Relaxed structures from a DFT study of Ir on Si's site at the Lomer edge dislocation in Si (Fd-3m)

They can include metastable forms and reference structures, such as a clean host or a free molecule. Learned potentials proposed many of the starting structures, and made any amorphous part.

The defect in the dipole's cell (IrSi559, charge +1), relaxed in r2SCAN:
560
Lattice="19.118 -19.3038 -1.9265 19.1181 19.3038 1.9234 0 0 15.3992" pbc="T T T"
Si 19.198 -17.249 -0.002
Si 21.212 -15.865 -0.002
Si 17.386 -15.842 -0.002
Si 15.894 -11.677 -0.002
Si 19.627 -11.736 -0.002
Si 23.467 -11.729 -0.002
Si 12.127 -11.554 -0.002
Si 25.448 -10.366 -0.002
Si 10.193 -10.291 -0.001
Si 14.052 -10.286 -0.001
Si 17.782 -10.313 -0.002
Si 21.549 -10.341 -0.002
Si 8.272 -6.472 0
Si 12.114 -6.466 0
Si 15.829 -6.292 -0.002
Si 19.533 -6.183 -0.002
Si 23.402 -6.164 -0.002
Si 27.361 -6.043 -0.002
Si 31.278 -6.036 -0.003
Si 10.192 -5.233 0
Si 6.489 -5.02 0
Si 13.898 -5.012 -0.001
Si 17.586 -4.795 -0.001
Si 21.402 -4.8 -0.001
Si 25.305 -4.751 -0.002
Si 33.34 -4.741 -0.003
Si 29.319 -4.574 -0.003
Si 8.999 -1.24 -0.001
Si 11.379 -1.236 0
Si 5.411 -0.762 0
Si 22.749 -0.769 0.005
Si 1.541 -0.708 0
Si 14.971 -0.742 -0.001
Si 35.906 -0.667 -0.003
Si 18.932 -0.572 -0.001
Si 26.689 -0.562 -0.003
Si 31.966 -0.547 -0.003
Si 20.243 2.033 1.784
Si 18.847 -18.592 1.923
Si 17.578 -14.485 1.923
Si 21.393 -14.494 1.923
Si 19.528 -13.104 1.923
Si 23.392 -13.132 1.923
Si 15.824 -12.99 1.923
Si 10.193 -9.011 1.924
Si 14.052 -9.001 1.924
Si 17.783 -8.976 1.922
Si 21.551 -8.949 1.923
Si 25.45 -8.933 1.924
Si 29.315 -8.928 1.924
Si 8.26 -7.746 1.925
Si 12.126 -7.741 1.925
Si 15.897 -7.609 1.922
Si 19.628 -7.553 1.923
Si 23.471 -7.567 1.923
Si 27.381 -7.486 1.925
Si 10.195 -3.989 1.925
Si 6.585 -3.72 1.925
Si 13.808 -3.71 1.923
Si 17.41 -3.412 1.903
Si 21.235 -3.429 1.924
Si 25.201 -3.373 1.937
Si 33.468 -3.343 1.922
Si 29.324 -3.114 1.925
Si 8.506 -2.473 1.925
Si 11.883 -2.47 1.924
Si 4.987 -2.095 1.925
Si 15.404 -2.08 1.917
Si 23.115 -2.066 1.933
Si 19.245 -2.006 1.906
Si 35.57 -2.02 1.922
Si 27.078 -1.906 1.925
Si 31.573 -1.897 1.922
Si 7.934 1.9 1.924
Si 12.435 1.905 1.924
Si 3.936 2.024 1.924
Si 16.429 2.045 1.921
Si 24.094 2.071 1.903
Si 34.52 2.098 1.921
Si 27.623 2.47 1.918
Si 31.002 2.477 1.923
Si 10.184 3.116 1.925
Si 6.039 3.347 1.924
Si 14.324 3.354 1.927
Si 22.093 3.415 1.887
Si 18.27 3.459 1.925
Si 25.693 3.701 1.917
Si 32.922 3.723 1.922
Si 29.31 3.989 1.921
Si 8.255 7.486 1.924
Si 12.127 7.486 1.925
Si 16.03 7.576 1.926
Si 19.876 7.561 1.922
Si 23.611 7.617 1.923
Si 27.378 7.742 1.922
Si 10.193 8.928 1.924
Si 14.053 8.939 1.925
Si 17.954 8.956 1.924
Si 21.723 8.981 1.924
Si 25.455 9.007 1.924
Si 23.681 12.994 1.923
Si 16.113 13.136 1.924
Si 19.978 13.109 1.924
Si 18.113 14.498 1.924
Si 21.928 14.489 1.924
Si 19.198 -17.249 3.848
Si 21.212 -15.865 3.847
Si 17.386 -15.842 3.847
Si 15.893 -11.677 3.848
Si 19.626 -11.736 3.848
Si 23.466 -11.729 3.848
Si 12.126 -11.555 3.848
Si 25.447 -10.367 3.849
Si 10.191 -10.293 3.849
Si 14.05 -10.287 3.849
Si 17.781 -10.313 3.848
Si 21.549 -10.341 3.848
Si 12.115 -6.467 3.849
Si 15.835 -6.285 3.841
Si 19.53 -6.183 3.846
Si 23.402 -6.165 3.849
Si 31.278 -6.035 3.848
Si 10.193 -5.234 3.85
Si 13.899 -5.012 3.847
Si 17.592 -4.782 3.834
Si 21.401 -4.802 3.847
Si 33.34 -4.741 3.848
Si 29.319 -4.575 3.849
Si 9.002 -1.238 3.849
Si 11.383 -1.238 3.849
Si 5.411 -0.762 3.85
Si 14.974 -0.752 3.844
Si 1.541 -0.708 3.849
Si 18.847 -0.695 3.839
Si 22.721 -0.676 3.824
Si 35.905 -0.667 3.846
Si 26.667 -0.55 3.844
Si 31.963 -0.546 3.847
Si 7.543 0.55 3.849
Si 12.838 0.554 3.847
Si 3.602 0.671 3.849
Si 16.783 0.682 3.84
Si 20.663 0.72 3.777
Si 24.531 0.759 3.839
Si 34.095 0.766 3.846
Si 28.123 1.242 3.845
Si 30.504 1.242 3.846
Si 10.188 4.577 3.85
Si 6.166 4.745 3.849
Si 21.907 4.782 3.828
Si 25.602 5.007 3.84
Si 33.016 5.024 3.847
Si 29.31 5.235 3.845
Si 8.228 6.039 3.85
Si 19.971 6.187 3.844
Si 23.668 6.284 3.835
Si 27.385 6.465 3.845
Si 31.232 6.474 3.847
Si 17.956 10.346 3.849
Si 21.724 10.317 3.849
Si 25.455 10.291 3.849
Si 16.038 11.734 3.849
Si 19.879 11.741 3.849
Si 23.612 11.681 3.849
Si 12.132 11.822 3.85
Si 22.121 15.845 3.849
Si 18.295 15.868 3.849
Si 20.309 17.253 3.848
Si 8.272 -6.473 3.851
Si 27.363 -6.046 3.856
Si 6.49 -5.02 3.85
Si 25.308 -4.757 3.859
Si 14.208 4.748 3.852
Si 18.094 4.816 3.853
Si 12.149 6.041 3.851
Si 16.098 6.176 3.853
Si 14.057 10.372 3.85
Si 20.304 2.044 5.745
Si 18.846 -18.592 5.773
Si 17.578 -14.485 5.772
Si 21.393 -14.494 5.772
Si 19.528 -13.104 5.773
Si 23.392 -13.132 5.773
Si 15.823 -12.991 5.773
Si 10.191 -9.013 5.774
Si 14.054 -8.998 5.771
Si 17.782 -8.975 5.772
Si 21.549 -8.949 5.772
Si 25.449 -8.932 5.774
Si 29.315 -8.929 5.775
Si 8.255 -7.752 5.774
Si 12.125 -7.742 5.774
Si 15.899 -7.603 5.768
Si 19.626 -7.551 5.772
Si 23.47 -7.566 5.774
Si 27.381 -7.488 5.778
Si 10.192 -3.988 5.774
Si 6.584 -3.718 5.775
Si 13.802 -3.711 5.772
Si 17.388 -3.441 5.768
Si 21.215 -3.428 5.77
Si 25.165 -3.342 5.771
Si 33.464 -3.342 5.772
Si 29.315 -3.111 5.772
Si 8.505 -2.472 5.774
Si 11.88 -2.47 5.774
Si 4.985 -2.094 5.775
Si 15.4 -2.083 5.77
Si 19.205 -2.034 5.769
Si 23.058 -2.012 5.764
Si 35.568 -2.02 5.771
Si 27.061 -1.895 5.771
Si 31.568 -1.895 5.771
Si 7.937 1.899 5.774
Si 12.444 1.9 5.773
Si 3.937 2.024 5.774
Si 16.446 2.024 5.77
Si 24.104 2.086 5.767
Si 34.52 2.098 5.771
Si 27.625 2.474 5.771
Si 31.001 2.475 5.771
Si 10.19 3.115 5.774
Si 6.041 3.347 5.774
Si 14.341 3.347 5.773
Si 18.293 3.437 5.769
Si 22.119 3.449 5.767
Si 25.702 3.715 5.771
Si 32.921 3.722 5.771
Si 29.313 3.992 5.772
Si 8.255 7.486 5.775
Si 12.128 7.486 5.776
Si 16.031 7.574 5.777
Si 19.877 7.555 5.771
Si 23.603 7.602 5.764
Si 27.375 7.739 5.77
Si 10.193 8.928 5.776
Si 14.054 8.939 5.776
Si 17.955 8.953 5.773
Si 21.723 8.977 5.772
Si 25.448 8.998 5.769
Si 23.682 12.993 5.774
Si 16.114 13.136 5.774
Si 19.978 13.108 5.774
Si 18.113 14.497 5.774
Si 21.928 14.489 5.774
Si 19.197 -17.249 7.698
Si 21.212 -15.865 7.697
Si 17.385 -15.842 7.697
Si 15.893 -11.677 7.697
Si 19.625 -11.735 7.697
Si 23.465 -11.729 7.697
Si 12.129 -11.551 7.699
Si 25.447 -10.368 7.697
Si 10.191 -10.293 7.7
Si 14.054 -10.281 7.699
Si 17.78 -10.312 7.698
Si 21.547 -10.34 7.697
Si 8.271 -6.473 7.697
Si 12.114 -6.466 7.698
Si 15.827 -6.295 7.697
Si 19.529 -6.183 7.698
Si 23.396 -6.161 7.698
Si 27.352 -6.035 7.697
Si 31.275 -6.033 7.697
Si 10.191 -5.234 7.698
Si 6.489 -5.02 7.699
Si 13.898 -5.011 7.698
Si 17.583 -4.796 7.698
Si 21.396 -4.795 7.698
Si 25.29 -4.736 7.697
Si 33.338 -4.74 7.696
Si 29.313 -4.571 7.697
Si 9.001 -1.239 7.699
Si 11.382 -1.238 7.699
Si 5.41 -0.762 7.7
Si 14.971 -0.756 7.698
Si 1.541 -0.708 7.699
Si 18.844 -0.702 7.698
Si 22.719 -0.67 7.698
Si 35.904 -0.667 7.696
Si 26.664 -0.548 7.697
Si 31.962 -0.546 7.696
Si 7.542 0.55 7.699
Si 12.839 0.552 7.699
Si 3.601 0.671 7.699
Si 16.783 0.676 7.699
Si 20.659 0.712 7.698
Si 24.532 0.763 7.699
Si 34.094 0.766 7.696
Si 28.122 1.243 7.697
Si 30.503 1.243 7.697
Si 10.191 4.575 7.699
Si 6.167 4.744 7.699
Si 14.215 4.742 7.699
Si 18.11 4.803 7.698
Si 21.92 4.802 7.698
Si 25.605 5.012 7.698
Si 33.016 5.023 7.696
Si 29.312 5.236 7.697
Si 8.229 6.038 7.699
Si 12.154 6.037 7.699
Si 16.108 6.168 7.698
Si 19.975 6.19 7.698
Si 23.676 6.298 7.698
Si 27.389 6.467 7.698
Si 31.234 6.475 7.698
Si 17.957 10.344 7.699
Si 21.724 10.313 7.698
Si 25.449 10.281 7.697
Si 14.056 10.374 7.699
Si 16.039 11.733 7.699
Si 19.88 11.738 7.698
Si 23.611 11.678 7.698
Si 12.131 11.823 7.699
Si 22.12 15.846 7.699
Si 18.293 15.869 7.698
Si 20.308 17.253 7.698
Si 18.846 -18.592 9.622
Si 17.577 -14.485 9.622
Si 21.392 -14.494 9.622
Si 19.527 -13.104 9.622
Si 23.391 -13.132 9.622
Si 15.823 -12.99 9.622
Si 10.194 -9.011 9.623
Si 14.055 -8.997 9.626
Si 17.782 -8.975 9.623
Si 21.549 -8.949 9.622
Si 25.449 -8.932 9.621
Si 29.315 -8.929 9.619
Si 8.261 -7.746 9.623
Si 12.127 -7.74 9.624
Si 15.901 -7.602 9.628
Si 19.626 -7.55 9.624
Si 23.47 -7.566 9.622
Si 27.381 -7.488 9.617
Si 10.191 -3.99 9.623
Si 6.584 -3.719 9.624
Si 13.802 -3.712 9.624
Si 17.387 -3.441 9.626
Si 21.214 -3.427 9.626
Si 25.164 -3.342 9.624
Si 33.464 -3.343 9.621
Si 29.314 -3.111 9.622
Si 8.504 -2.472 9.624
Si 11.878 -2.471 9.624
Si 4.985 -2.095 9.624
Si 15.399 -2.083 9.626
Si 19.204 -2.034 9.628
Si 23.057 -2.011 9.633
Si 35.568 -2.02 9.621
Si 27.06 -1.895 9.624
Si 31.568 -1.896 9.621
Si 7.937 1.899 9.624
Si 12.444 1.9 9.624
Si 3.936 2.024 9.624
Si 16.446 2.024 9.626
Si 20.303 2.044 9.65
Si 24.103 2.086 9.629
Si 34.52 2.098 9.621
Si 27.624 2.473 9.623
Si 31 2.475 9.622
Si 10.19 3.115 9.624
Si 6.04 3.346 9.624
Si 14.34 3.347 9.624
Si 18.292 3.438 9.628
Si 22.118 3.449 9.629
Si 25.701 3.714 9.626
Si 32.921 3.721 9.621
Si 29.313 3.991 9.623
Si 8.255 7.485 9.624
Si 12.129 7.484 9.622
Si 16.031 7.575 9.619
Si 19.877 7.555 9.626
Si 23.604 7.603 9.63
Si 27.376 7.74 9.625
Si 10.195 8.924 9.623
Si 14.053 8.938 9.62
Si 17.955 8.953 9.624
Si 21.723 8.977 9.625
Si 25.449 8.998 9.626
Si 23.681 12.994 9.622
Si 16.112 13.137 9.623
Si 19.977 13.108 9.623
Si 18.112 14.498 9.623
Si 21.927 14.489 9.623
Si 19.197 -17.249 11.547
Si 21.211 -15.865 11.547
Si 17.385 -15.842 11.547
Si 15.894 -11.677 11.547
Si 19.626 -11.736 11.547
Si 23.466 -11.729 11.547
Si 12.127 -11.554 11.548
Si 25.447 -10.366 11.547
Si 10.193 -10.291 11.549
Si 14.052 -10.286 11.548
Si 17.782 -10.312 11.548
Si 21.548 -10.341 11.547
Si 8.272 -6.471 11.549
Si 12.116 -6.466 11.549
Si 19.53 -6.182 11.549
Si 23.401 -6.165 11.546
Si 27.363 -6.046 11.539
Si 31.278 -6.036 11.545
Si 10.193 -5.233 11.549
Si 6.49 -5.02 11.549
Si 21.401 -4.801 11.55
Si 25.307 -4.756 11.536
Si 33.339 -4.741 11.546
Si 29.319 -4.575 11.544
Si 9.001 -1.239 11.549
Si 11.382 -1.239 11.549
Si 5.41 -0.762 11.549
Si 1.54 -0.708 11.549
Si 35.904 -0.667 11.546
Si 31.963 -0.547 11.546
Si 7.542 0.549 11.549
Si 3.601 0.671 11.549
Si 34.095 0.765 11.545
Si 28.121 1.241 11.549
Si 30.503 1.241 11.547
Si 10.188 4.576 11.549
Si 6.165 4.744 11.549
Si 14.207 4.747 11.546
Si 18.091 4.82 11.541
Si 33.015 5.023 11.545
Si 29.311 5.236 11.548
Si 8.227 6.039 11.548
Si 12.149 6.039 11.547
Si 16.097 6.177 11.543
Si 31.232 6.475 11.546
Si 17.956 10.347 11.548
Si 21.724 10.318 11.548
Si 25.455 10.291 11.546
Si 14.056 10.372 11.546
Si 16.038 11.734 11.547
Si 19.879 11.74 11.548
Si 23.612 11.681 11.547
Si 12.131 11.821 11.546
Si 22.119 15.845 11.548
Si 18.293 15.868 11.548
Si 20.307 17.253 11.547
Si 15.835 -6.285 11.555
Si 13.9 -5.011 11.551
Si 17.593 -4.78 11.563
Si 14.972 -0.753 11.552
Si 18.845 -0.696 11.557
Si 22.718 -0.676 11.574
Si 26.665 -0.551 11.551
Si 12.837 0.553 11.55
Si 16.782 0.682 11.557
Si 20.659 0.72 11.617
Si 24.529 0.759 11.559
Si 21.906 4.783 11.567
Si 25.602 5.007 11.557
Si 19.97 6.187 11.553
Si 23.667 6.285 11.56
Si 27.385 6.464 11.55
Si 18.847 -18.592 13.472
Si 17.578 -14.486 13.472
Si 21.392 -14.494 13.472
Si 19.528 -13.104 13.472
Si 23.392 -13.132 13.472
Si 15.824 -12.99 13.472
Si 10.193 -9.011 13.473
Si 14.052 -9.001 13.473
Si 17.783 -8.976 13.473
Si 21.551 -8.949 13.472
Si 25.45 -8.933 13.472
Si 29.314 -8.928 13.471
Si 8.26 -7.746 13.474
Si 12.126 -7.741 13.474
Si 15.897 -7.608 13.475
Si 19.628 -7.553 13.473
Si 23.471 -7.566 13.472
Si 27.38 -7.486 13.47
Si 10.195 -3.988 13.474
Si 6.585 -3.719 13.474
Si 13.808 -3.709 13.474
Si 17.409 -3.412 13.493
Si 21.235 -3.429 13.472
Si 25.2 -3.371 13.458
Si 33.468 -3.344 13.471
Si 29.324 -3.115 13.469
Si 8.505 -2.473 13.474
Si 11.883 -2.469 13.475
Si 4.987 -2.095 13.474
Si 15.404 -2.079 13.48
Si 23.113 -2.062 13.469
Si 19.245 -2.005 13.492
Si 35.57 -2.02 13.471
Si 27.078 -1.907 13.47
Si 31.573 -1.897 13.471
Si 7.934 1.9 13.474
Si 12.434 1.904 13.473
Si 3.935 2.024 13.474
Si 16.428 2.045 13.475
Si 24.09 2.071 13.494
Si 34.519 2.098 13.47
Si 27.622 2.47 13.476
Si 31.001 2.477 13.47
Si 10.184 3.115 13.473
Si 6.038 3.347 13.473
Si 14.323 3.353 13.471
Si 22.089 3.416 13.509
Si 18.264 3.464 13.468
Si 25.691 3.7 13.48
Si 32.921 3.723 13.47
Si 29.31 3.99 13.472
Si 8.254 7.486 13.473
Si 12.127 7.486 13.472
Si 16.03 7.576 13.471
Si 19.876 7.561 13.474
Si 23.611 7.617 13.472
Si 27.378 7.742 13.472
Si 10.192 8.928 13.472
Si 14.052 8.939 13.471
Si 17.953 8.956 13.473
Si 21.723 8.981 13.473
Si 25.455 9.007 13.47
Si 23.682 12.994 13.472
Si 16.113 13.136 13.473
Si 19.977 13.109 13.473
Si 18.112 14.498 13.473
Si 21.928 14.489 13.473
Si 20.233 2.041 13.604
Si 7.542 0.55 15.399
Si 12.83 0.557 15.399
Si 3.601 0.67 15.399
Si 16.775 0.697 15.398
Ir 20.794 0.676 15.39
Si 24.527 0.71 15.399
Si 34.096 0.765 15.396
Si 28.134 1.233 15.396
Si 30.512 1.244 15.397
Si 10.187 4.576 15.398
Si 6.165 4.745 15.398
Si 14.207 4.748 15.398
Si 18.09 4.824 15.397
Si 21.926 4.82 15.398
Si 25.605 5.012 15.397
Si 33.017 5.023 15.396
Si 29.313 5.236 15.396
Si 8.227 6.04 15.398
Si 12.148 6.041 15.398
Si 16.096 6.18 15.398
Si 19.97 6.193 15.398
Si 23.682 6.307 15.398
Si 27.389 6.466 15.397
Si 31.234 6.475 15.396
Si 17.955 10.347 15.398
Si 21.723 10.318 15.398
Si 25.454 10.29 15.397
Si 14.056 10.372 15.398
Si 16.038 11.734 15.398
Si 19.879 11.741 15.398
Si 23.612 11.681 15.397
Si 12.131 11.822 15.397
Si 22.12 15.846 15.398
Si 18.294 15.868 15.398
Si 20.308 17.253 15.397
